Compound; Space group; System; Theory; Result
TiNbAlC; P-3m1; -0.75% biaxial strain in the (0001) plane; GGA-PBEsol; "lattice parameter a 3.040 Å; c lattice constant 13.83 Å; theoretical density 5.391 g/cm³; average distance from each atom to its closest neighbor 2.308 Å; min. Ti–1NN distance 2.093 Å; longest Ti–neighbour distance in the first coordination sphere 2.093 Å"
barium strontium zirconium oxide BaSrZr2O6; #123; -; r²SCAN; "lattice parameter a 5.910 Å; c lattice constant 4.177 Å; theoretical density 5.729 g/cm³; average distance from each atom to its closest neighbor 2.261 Å; min. Ba–1NN distance 2.955 Å; longest Ba–neighbour distance in the first coordination sphere 2.971 Å"
ordered TaW0.5Mo1.5; #38; -; r²SCAN; "lattice parameter a 3.195 Å; b lattice parameter 4.585 Å; c lattice constant 13.45 Å; theoretical density 14.04 g/cm³; average distance from each atom to its closest neighbor 2.723 Å; min. Ta–1NN distance 2.779 Å"
MoW3Se6Te2; #187; -; rev-vdW-DF2; "lattice parameter a 3.360 Å; c lattice constant 26.65 Å; theoretical density 8.774 g/cm³; average distance from each atom to its closest neighbor 2.580 Å"
AlSbO4; P3121; -; GGA-PBE; "lattice parameter a 5.334 Å; c lattice constant 12.01 Å; theoretical density 3.580 g/cm³; average distance from each atom to its closest neighbor 1.792 Å; min. Sb–1NN distance 1.886 Å; longest Sb–neighbour distance in the first coordination sphere 1.894 Å"
WSiC2; #186; ε_biax = -3% in the (11-20) plane; GGA-PBEsol; "lattice parameter a 3.034 Å; c lattice constant 10.89 Å; theoretical density 8.797 g/cm³; average distance from each atom to its closest neighbor 1.896 Å; min. Si–1NN distance 1.840 Å; longest Si–neighbour distance in the first coordination sphere 1.896 Å"
ordered W0.75Mo0.25O3; #25; -1.5% uniaxial deformation along [001]; GGA-PBEsol; "lattice parameter a 5.334 Å; b lattice parameter 10.67 Å; c lattice constant 3.878 Å; theoretical density 6.314 g/cm³; average distance from each atom to its closest neighbor 1.830 Å; min. Mo–1NN distance 1.722 Å"
Al2Ge4O11; #2; +0.5% uniaxial deformation along [010]; r2SCAN+D3(BJ); "lattice parameter a 5.274 Å; b lattice parameter 5.326 Å; c lattice constant 9.435 Å; theoretical density 3.774 g/cm³; average distance from each atom to its closest neighbor 1.737 Å; min. O–1NN distance 1.689 Å"